DFT results

[transition-state theory on r²SCAN+rVV10] amorphous SiO2 with 4.1 OH/nm², reaction [C5H9O2]* + HfCl4 → Cl* + [C5H9O2]HfCl3 at a full inhibitor layer of pivalic acid (bound by tBuCOOH + OH* → C5H9O2* + H2O; 2.8 per nm²), 1.45 nm² cell, gas at 10 Pa (remark: not checked against measurements; a higher saddle may lie on the way; one patch of a glass that a learned potential made; the slab has a lower form; with estimated vibrations): log10(net TOF / s⁻¹) at 150 °C, without competing reactions = -2.7, log10(net TOF / s⁻¹) at 250 °C, without competing reactions = -2.3, log10(net TOF / s⁻¹) at 350 °C, without competing reactions = -2.0